First-principles data

* a-InGaZnO4 at a low density of 4.75 g/cm³, O atom (neighbours Ga at 1.81 Å (which has 4 O), In at 2.12 Å (6 O), In at 2.15 Å (6 O); 1.58 Å from the defect) at an O vacancy (charge +2; the missing O was bonded to 3 In and 1 Ga; nearest metals In at 2.0 Å, Ga at 2.2 Å, In at 2.4 Å, In at 2.8 Å and Zn at 3.5 Å): r2SCAN (remark: such values missed their lab check; a learned potential made the glass) ¹⁷O quadrupolar coupling constant C_Q 5.23 MHz, EFG asymmetry parameter η 0.30